Calculated properties

crystal; system; functional; remark; result
Ti(NH)Br(a) → TiNBr(a) + H(a) on TiN(100)-N/Ti; -; optB88-vdW//rev-vdW-DF2; this method puts whole depositions too far uphill; reaction energy (each species adsorbed separately) 0.87 eV
OH-terminated amorphous HfO2 (6.7 OH nm⁻²); N atom (bonded to 2 C and Si) of intact adsorbed SiMe2(NMe2)2, adsorbate coverage of 0.84 per nm²; r2SCAN ΔSCF on r2SCAN+rVV10 geometries; "not checked against measurements; one small patch, and a learned potential made the glass"; "core-level N 1s binding-energy shift (relative to N bonded to 2 C and Si in gaseous SiMe2(NMe2)2) -0.41 eV; initial-state part of the N 1s shift (relative to N bonded to 2 C and Si in gaseous SiMe2(NMe2)2) 0.48 eV; final-state (screening) part of the N 1s shift (relative to N bonded to 2 C and Si in gaseous SiMe2(NMe2)2) -0.89 eV"